crystal  case  functional  remark  wave number (harmonic) [cm-1]
amorphous SiO2 slab bearing 4.1 OH per square nanometer of surface  band of the Si-O stretch of OH bonded to Si (mixed with the antisymmetric Si-O stretch of OH bonded to Si; bend of OH bonded to Si; the higher in wavenumber of 2 such; one mode per cell), simulation cell of 1.5 nm²  HSE06-D3(BJ)  such values missed their lab check in r2SCAN+rVV10; one small patch, and a learned potential made the glass  1070